Calculated properties

Compound; Space group; Case; Functional; Remark; E_vac − E_CBM [eV]; measured
TlSe-type TlInTe2; -; (101) surface plane, 10.9 Å film; HSE06@PBE; -; 3.81; -
ScSbSeTe2; -; sheet; WC; doubtful; 4.89; -
A-type Y2O3; P-3m1; (11-20) surface, 5.5 Å film; HSE06@PBE; -; 1.45; Y2O3 (Ia-3): electron affinity = 1.84 eV
α-Li2O; -; (111) surface plane, 13.4 Å film; PBEsol+D3; -; 0.91; -